First-principles data

Crystal, Symmetry, System, Method, Formation enthalpy [eV]
CdAlBiTe, R3m, "neutral Cd vacancy, Cd-rich", r2SCAN+rVV10, 1.67
yttrium zinc sulfide (Y2ZnS4), "Pnma, orthorhombic", "neutral V_Y center, 4c site (0.23, 0.25, 0.49), under Y-rich conditions", r2SCAN, 9.66
BaZnPF, P4/nmm, "neutral P vacancy, P-rich", r2SCAN, 2.51
CaNi7O12, Im-3, "neutral Ca vacancy, Ca-rich", r2SCAN+U, 9.56
manganese gallium silicide (Mn2Ga2Si), "P-3m1, trigonal", "neutral V_Si center, Si-rich growth conditions", r2SCAN, 1.52
Fe2(SeO3)3, P63/m, "neutral O vacancy, site 12i at 0.18 0.76 0.57, O-rich", r2SCAN+U, 2.55
scandium germanide (ScGe2), "Cmcm, orthorhombic", "neutral V_Sc center, Sc-rich growth conditions", r2SCAN, 3.93
Zn4P6ON12, I-43m, "neutral N vacancy, N-rich", r2SCAN, 3.95
CdSiAsP, I212121, "neutral Cd vacancy, Cd-rich", r2SCAN, 2.75
spinel Ni2GeO4, -, "neutral V_O center, O-rich growth conditions", r2SCAN+U, 4.36
lanthanum yttrium oxide (LaY7O12), "I2_12_12_1, orthorhombic", "neutral V_La center, La-rich growth conditions", r2SCAN, 13.14
Ga2GeO5, "Pnnm, orthorhombic", "neutral V_Ge center, Ge-rich growth conditions", r2SCAN, 9.42
shandite-type Ni3In2Se2, -, "neutral V_Ni center, Ni-rich growth conditions", r2SCAN, 0.49
Nb7B4C4, "Immm, orthorhombic", "neutral V_Nb center, 4j site at (0.5, 0, 0.08), Nb-rich conditions", r2SCAN, 4.45
ordered Mg0.25Zn0.75Se, "P-43m, cubic", "neutral V_Zn center, Zn-rich growth conditions", r2SCAN, 4.03
A15 V3Si, Pm-3n, "neutral V vacancy, V-rich", r2SCAN, 2.39
CaGe2O5, Pbam, "neutral Ge vacancy, site 4h at 0.11 0.65 0.5, Ge-rich", r2SCAN, 9.61
CuAsSe, Pbcn, "neutral Se vacancy, site 8d at 0.17 0.48 0.68, Se-rich", r2SCAN, 1.90
1:2 ordered perovskite Ba3MgNb2O9, -, "neutral V_Ba center, 2d site at (1/3, 2/3, 0.33), Ba-rich limit", r2SCAN, 9.69
CoMoTeO6, "P2_12_12, orthorhombic", "neutral V_Co center, Co-rich growth conditions", r2SCAN+U+rVV10, 4.85
TeSe, P1, "neutral Se vacancy, site 1a at 0.5 0.23 0.68, Se-rich", r2SCAN+rVV10, 1.10
Fe-Co-Al compound FeCoAl12, "Amm2, orthorhombic", "neutral V_Co center, Co-rich growth conditions", r2SCAN, 2.48
strontium gallium arsenide (SrGa2As2), "P2/m, monoclinic", "neutral V_Sr center, 1g (0.5, 0, 0.5), strontium-rich growth", r2SCAN, 2.98
Y4Ru3Au, P4/mmm, "neutral Au vacancy, Au-rich", r2SCAN, 1.82
Ag2GeO3, "P2_12_12_1, orthorhombic", "neutral V_O center, 4a position, fractional coordinates 0.15, 0.92, 0.96, oxygen-rich environment", r2SCAN, 2.13
B1 CdO, -, "neutral V_Cd center, Cd-rich growth conditions", r2SCAN, 4.45
Mo-Ni-Zn compound Mo2Ni9Zn, "P4/mmm, tetragonal", "neutral V_Mo center, Mo-rich growth conditions", r2SCAN, 0.10
Hf2Si, I4/mcm, "neutral Hf vacancy, Hf-rich", r2SCAN, 4.75
A-site-ordered perovskite CaCu3Ru4O12, -, "neutral V_Cu center, Cu-rich growth conditions", r2SCAN, 1.25
Sr2Au3Ga5, Ibam, "neutral Ga vacancy, site 4b at 0.5 0 0.25, Ga-rich", r2SCAN, 0.93
cadmium sulfide (CdS), "P6_3mc, hexagonal", "neutral V_S center, 2b position, (x, y, z) = (1/3, 2/3, 0.44), S-rich chemical potential", r2SCAN+rVV10, 2.98
pyrochlore La2Ir2O7, -, "neutral V_La center, La-rich growth conditions", r2SCAN, 7.96